Calculated properties

Calculations on a Si vacancy in zinc-blende SiGe (ordered alloy, charge state -3, S = 1/2, approximately C_2v symmetry) with r²SCAN on HSE06 geometries yield a total spin population on the Ge atoms of 0.59 electrons and a total spin population on the Si atoms of 0.41 electrons.
Calculations on a complex of a Ge vacancy and an O vacancy in rutile GeO$_2$ (spin-1/2 center with charge -1, near-Cs symmetry) with DD-PBE0 on HSE06 geometries yield a total spin population on the Ge atoms of -0.02 electrons and a total spin population on the O atoms of 1.02 electrons.